{"compound": "amorphous In-Zn oxide (In:Zn = 1:2)", "system": "Zn atom (bonded to 4 O; 3.88 Å from the defect) at an O vacancy (charge +2; the missing O was bonded to 3 In and 2 Zn; nearest metals Zn at 2.2 Å, In at 2.4 Å, In at 2.4 Å, Zn at 2.4 Å and In at 2.6 Å)", "method": "HSE06 on r2SCAN geometries", "remark": "such values missed their lab check; a learned potential made the glass", "C_Q (e²qQ/h) of ⁶⁷Zn [MHz]": 24.0}
{"compound": "In-Ga-Zn oxide (amorphous, 5:1:3 metal atomic ratio)", "system": "Zn atom (bonded to 4 O; 3.85 Å from the defect) at interstitial H (charge -1; as H on metal; nearest metals In at 1.8 Å, In at 2.1 Å, Zn at 2.3 Å, In at 3.2 Å and In at 3.3 Å)", "method": "HSE06 on r2SCAN geometries", "remark": "such values missed their lab check; a learned potential made the glass; usually not the lowest form at this charge; includes a lasting rearrangement of the glass; the sign means little, as η is near 1", "C_Q (e²qQ/h) of ⁶⁷Zn [MHz]": -43.6}
{"compound": "amorphous In-Ga-Zn oxide (In:Ga:Zn = 1:3:6)", "system": "Zn atom (bonded to 4 O at 1.93 to 2.02 Å), defect-free, quenched sample 4", "method": "LAK on r2SCAN geometries", "remark": "such values missed their lab check; a learned potential made the glass", "C_Q (e²qQ/h) of ⁶⁷Zn [MHz]": 20.3}
{"compound": "a-InZnO (In:Zn = 1:3)", "system": "Zn atom (bonded to 4 O; to 5 O without the defect; 2.39 Å from the defect) at an O vacancy holding one H (charge -1; as H on metal; the missing O was bonded to 2 In and 2 Zn; nearest metals Zn at 1.8 Å, In at 2.0 Å, In at 2.3 Å, Zn at 2.4 Å and Zn at 3.3 Å)", "method": "LAK on r2SCAN geometries", "remark": "such values missed their lab check; a learned potential made the glass; it may ionize in a larger cell; metals trap two of the electrons, and in HSE06 such forms are almost never as stable as charge +1", "C_Q (e²qQ/h) of ⁶⁷Zn [MHz]": -25.8}
{"compound": "amorphous In-Ga-Zn oxide (In:Ga:Zn = 10:1:1)", "system": "Zn atom (bonded to 5 O at 1.91 to 2.43 Å), defect-free, quenched sample 2", "method": "HSE06 on r2SCAN geometries", "remark": "such values missed their lab check; a learned potential made the glass; the sign means little, as η is near 1", "C_Q (e²qQ/h) of ⁶⁷Zn [MHz]": 20.8}
{"compound": "amorphous InGaZnO4 (a-InGaZnO4)", "system": "Zn atom (bonded to 4 O and 1 H; to 4 O without the defect; 2.01 Å from the defect) at interstitial H (charge -1; as H on metal; nearest metals Ga at 1.6 Å, Zn at 2.0 Å, Ga at 2.8 Å, In at 3.0 Å and Ga at 3.3 Å)", "method": "r2SCAN", "remark": "such values missed their lab check; a learned potential made the glass; usually not the lowest form at this charge; includes a lasting rearrangement of the glass", "C_Q (e²qQ/h) of ⁶⁷Zn [MHz]": -27.5, "electric-field-gradient (EFG) asymmetry η": 0.69}
{"compound": "amorphous In-Ga-Zn oxide (In:Ga:Zn = 5:1:6)", "system": "Zn atom (with a share of the trapped electrons; neighbours O at 2.00, 2.24 and 2.26 Å; H at 1.67 Å; nearest metal Zn at 2.46 Å; 1.67 Å from the defect) at an O vacancy holding one H (charge -1; as H on metal; the missing O was bonded to 1 In and 3 Zn; nearest metals Zn at 1.6 Å, Zn at 1.8 Å, In at 2.0 Å, Zn at 2.2 Å and Zn at 3.1 Å)", "method": "r2SCAN", "remark": "such values missed their lab check; a learned potential made the glass; it may ionize in a larger cell; metals trap two of the electrons, and in HSE06 such forms are almost never as stable as charge +1", "C_Q (e²qQ/h) of ⁶⁷Zn [MHz]": 9.9, "electric-field-gradient (EFG) asymmetry η": 0.41}
{"compound": "In-Ga-Zn oxide (amorphous, 1:3:2 metal atomic ratio)", "system": "Zn atom (bonded to 4 O; 2.58 Å from the defect) at interstitial H (charge -1; as a hydroxyl; nearest metals Zn at 2.6 Å, In at 2.6 Å, In at 2.7 Å, Ga at 3.0 Å and Ga at 3.1 Å)", "method": "r2SCAN", "remark": "such values missed their lab check; a learned potential made the glass; metals trap two of the electrons, and in HSE06 such forms are almost never as stable as charge +1", "C_Q (e²qQ/h) of ⁶⁷Zn [MHz]": -27.2, "electric-field-gradient (EFG) asymmetry η": 0.79}
{"compound": "a-InZnO (In:Zn = 1:1)", "system": "Zn atom (bonded to 4 O; 3.40 Å from the defect) at an O vacancy (charge 0; the missing O was bonded to 3 In and 1 Zn; nearest metals In at 2.0 Å, In at 2.4 Å, Zn at 2.6 Å, In at 2.8 Å and Zn at 3.4 Å)", "method": "LAK on r2SCAN geometries", "remark": "such values missed their lab check; a learned potential made the glass", "C_Q (e²qQ/h) of ⁶⁷Zn [MHz]": -16.1}
{"compound": "amorphous Ga-Zn oxide (Ga:Zn = 2:1)", "system": "Zn atom (bonded to 3 O and 1 H; to 4 O without the defect; 1.69 Å from the defect) at an O vacancy holding one H (charge -1; as H on metal; the missing O was bonded to 2 Ga and 1 Zn; nearest metals Ga at 1.3 Å, Ga at 2.0 Å, Zn at 2.1 Å, Ga at 3.1 Å and Ga at 3.3 Å)", "method": "LAK on r2SCAN geometries", "remark": "such values missed their lab check; a learned potential made the glass; metals trap two of the electrons, and in HSE06 such forms are almost never as stable as charge +1; the sign means little, as η is near 1", "C_Q (e²qQ/h) of ⁶⁷Zn [MHz]": -27.2}
{"compound": "amorphous Ga-Zn oxide (Ga:Zn = 1:2)", "system": "Zn atom (with a share of the trapped electrons; neighbours O at 1.98, 2.04 and 2.05 Å; nearest metal Ga at 2.38 Å; 3.55 Å from the defect) at interstitial H (charge -1; as a hydroxyl; nearest metals Zn at 2.4 Å, Ga at 2.5 Å, Zn at 2.5 Å, Zn at 2.5 Å and Ga at 3.0 Å)", "method": "r2SCAN", "remark": "such values missed their lab check; a learned potential made the glass; metals trap two of the electrons, and in HSE06 such forms are almost never as stable as charge +1", "C_Q (e²qQ/h) of ⁶⁷Zn [MHz]": -22.5, "electric-field-gradient (EFG) asymmetry η": 0.65}
{"compound": "In-Ga-Zn oxide (amorphous, 1:1:2 metal atomic ratio)", "system": "Zn atom (neighbours O at 1.91, 1.94 and 2.04 Å; H at 1.68 Å; nearest metal Zn at 2.72 Å; 1.68 Å from the defect) at an O vacancy holding one H (charge +1; as H on metal; the missing O was bonded to 1 In, 1 Ga and 2 Zn; nearest metals Zn at 2.0 Å, Zn at 2.0 Å, In at 2.2 Å, Ga at 2.5 Å and Zn at 3.4 Å)", "method": "HSE06 on r2SCAN geometries", "remark": "such values missed their lab check; a learned potential made the glass", "C_Q (e²qQ/h) of ⁶⁷Zn [MHz]": 20.3, "electric-field-gradient (EFG) asymmetry η": 0.37}
{"compound": "In-Ga-Zn oxide (amorphous, 2:1:2 metal atomic ratio)", "system": "Zn atom (bonded to 4 O; 3.03 Å from the defect) at an O vacancy holding two H (charge 0; as two H on metals; the missing O was bonded to 1 In, 1 Ga and 2 Zn; nearest metals Zn at 2.0 Å, Zn at 2.0 Å, Ga at 2.5 Å, In at 2.8 Å and Zn at 3.1 Å)", "method": "LAK on r2SCAN geometries", "remark": "such values missed their lab check; a learned potential made the glass; includes a lasting rearrangement of the glass", "C_Q (e²qQ/h) of ⁶⁷Zn [MHz]": -20.0}
{"compound": "In-Ga-Zn oxide (amorphous, 3:1:2 metal atomic ratio)", "system": "Zn atom (bonded to 4 O at 1.94 to 2.00 Å), quenched structure 4, no defects", "method": "LAK on r2SCAN geometries", "remark": "such values missed their lab check; a learned potential made the glass", "C_Q (e²qQ/h) of ⁶⁷Zn [MHz]": 22.0}
{"compound": "amorphous Ga-Zn oxide (Ga:Zn = 1:5)", "system": "Zn atom (bonded to 4 O; 3.26 Å from the defect) at an O vacancy holding two H (charge +2; as one H on metal and a hydroxyl; the missing O was bonded to 2 Ga and 1 Zn; nearest metals Ga at 1.4 Å, Zn at 1.9 Å, Ga at 2.3 Å, Zn at 3.6 Å and Zn at 3.6 Å)", "method": "HSE06 on r2SCAN geometries", "remark": "such values missed their lab check; a learned potential made the glass; includes a lasting rearrangement of the glass", "C_Q (e²qQ/h) of ⁶⁷Zn [MHz]": 23.9}
{"compound": "In-Ga-Zn oxide (amorphous, 1:1:4 metal atomic ratio)", "system": "Zn atom (bonded to 3 O and 1 H; to 4 O without the defect; 1.77 Å from the defect) at an O vacancy holding one H (charge +1; as H on metal; the missing O was bonded to 4 Zn; nearest metals Zn at 2.0 Å, Zn at 2.0 Å, Zn at 2.0 Å, Zn at 3.0 Å and Zn at 3.4 Å)", "method": "LAK on r2SCAN geometries", "remark": "such values missed their lab check; a learned potential made the glass", "C_Q (e²qQ/h) of ⁶⁷Zn [MHz]": -13.0}
{"compound": "In-Ga-Zn oxide (amorphous, 2:1:1 metal atomic ratio)", "system": "Zn atom (bonded to 5 O; 3.24 Å from the defect) at an O vacancy (charge +2; the missing O was bonded to 2 In and 2 Ga; nearest metals In at 2.2 Å, In at 2.5 Å, Ga at 2.5 Å, Ga at 2.6 Å and In at 3.0 Å)", "method": "r2SCAN", "remark": "such values missed their lab check; a learned potential made the glass; includes a lasting rearrangement of the glass", "C_Q (e²qQ/h) of ⁶⁷Zn [MHz]": 19.6, "electric-field-gradient (EFG) asymmetry η": 0.19}